First-principles data

We ran transition-state theory on rev-vdW-DF2//r2SCAN+rVV10 on the reaction C3H8ClSi* → CH2* + C2H6ClSi* at a full inhibitor layer of chlorotrimethylsilane (bound by SiMe3Cl → SiC3H8Cl* + ½ H2; 2.5 per nm²) on clean ruthenium (0001) surface (surface cell area 1.57 nm²) (remark: r2SCAN+rVV10 missed its lab check on layers' densities and losses; some of the layer's molecules broke further as it was packed; the products may lie far above their lowest places; with estimated vibrations) and found that its decadic logarithm of the reverse reaction rate constant, k in s⁻¹, at 250 °C is 10.1. We ran rev-vdW-DF2//r2SCAN+rVV10 on the reaction [C2H6N]* + Ru(tmm)(CO)3 → [C2H6N]Ru(tmm)(CO)2* + CO (Ru(tmm)(CO)3 = tricarbonyl(trimethylenemethane)ruthenium) at a full inhibitor layer of (dimethylamino)trimethylsilane (bound by SiMe3(NMe2) → SiC3H9* + C2H6N*; 0.7 per nm²) on dried a-SiO₂ substrate with strained Si exposed at the surface and free OH at 1.4 groups/nm² (surface cell area 1.45 nm²) (remark: not checked against measurements; an unconfirmed saddle; one patch of a glass that a learned potential made; the slab has a lower form) and found that its TS energy relative to separated reactants is 1.56 eV and its activation energy from the adsorbed state is 2.15 eV.